First-principles data

| compound | space group | system | method | remark | density of states within about 0.4 eV of the Fermi energy [states/eV per atom] |
|---|---|---|---|---|---|
| monoclinic Ti3IrSi4 | #6 | substitutional bismuth on the silicon site (site 4 of 4), 12.5% Bi | LDA | - | 0.600 |
| Ti3Ta3C4N2 | P4mm | neutral N vacancy (next to 2 Ta and 4 Ti), 48-atom cell | PBE | - | 0.362 |
| hexagonal AlZn | #187 | substitutional tin on the aluminum site, 1 in 18 | PBE+D3 | doubtful | 0.317 |
| monoclinic CoPd2NiGe4 | #6 | - | PBEsol | - | 0.326 |
| monoclinic SnBiSbTe4 | #12 | - | LAK | - | 0.354 |
| TiPd4Te6Se4 | P3m1 | I substituting for Te (site 1 of 6), 16.7% I | PBE+D3(BJ) | - | 0.562 |
| hexagonal Au3Ag3Sn2 | #187 | neutral missing tin atom (site 2 of 2), 24-atom cell | PBEsol | doubtful | 0.278 |
| HfZrCu2Si4 | P4mm | - | PBE | doubtful | 0.347 |
| 2H-TaS2 | - | substitutional selenium on the sulfur site, 1 in 16 | PBE+D3(BJ) | doubtful | 0.602 |
| trigonal MoSiC2 | #156 | - | revPBE | - | 0.393 |
| cubic Laves phase NbCr2 | - | substitutional titanium on the niobium site, 1 in 8 | PBEsol | - | 0.947 |
| monoclinic PtPdNi2Si4 | #6 | - | BLYP | - | 0.301 |